Computed values

monoclinic Lu2Mo4O15 (011) surface (P2_1/c, No. 14) / r2SCAN meta-GGA / surface energy 0.54 J/m²
rhombohedral Ca3FeO6 (R-3, No. 148) / r2SCAN meta-GGA / largest atomic moment 2.35 μB / magnetisation 0.35 T / size of the spin polarisation at Fermi level 100 % / lead of parallel spins over the best other order 26 meV per magnetic atom
tetragonal Sr2GaTaO6 (strontium gallium tantalate) (I4/m, No. 87) / HSE06 hybrid DFT / calculated band gap 5.69 eV
tetragonal Ba4Mg(CN2)4F2 (I-4, No. 82) / r2SCAN meta-GGA / magnetic moment 0.00 μB per atom
triclinic Ti2Ta3W (P-1, No. 2) / r2SCAN meta-GGA / bulk modulus 182 GPa
TaWB2 (Amm2) / r2SCAN meta-GGA / volume 10.8 Å³ per atom
rhombohedral Fe5Co2 (R-3m, No. 166) / r2SCAN meta-GGA / calculated band gap 0.00 eV
HfNb2C2 (R-3m) / r2SCAN meta-GGA / shear modulus 139 GPa / Young's modulus 349 GPa
orthorhombic Sr5(BO3)3Br (C222_1, No. 20) / r2SCAN meta-GGA / formation energy -3.04 eV per atom
trigonal Ba2TeCl2 (P-3m1, No. 164) / r2SCAN meta-GGA / magnetic moment 0.00 μB per atom
KCu2AsS3 (P-1) / HSE06 hybrid DFT / volume 21.1 Å³ per atom
orthorhombic Cu2GeSe2S (Cmc2_1, No. 36) / r2SCAN meta-GGA / volume 20.4 Å³ per atom
low carnegieite (NaAlSiO4) / r²SCAN+rVV10 / magnetic moment 0.00 μB per atom
WC-type chromium monocarbide / r2SCAN meta-GGA / shear modulus 256 GPa / Young's modulus 622 GPa
monoclinic CaMg9Al3 (C2/m, No. 12) / r2SCAN meta-GGA / volume 22.0 Å³ per atom
Ni6AlSn (P4/mmm) / r2SCAN meta-GGA / formation energy -0.27 eV per atom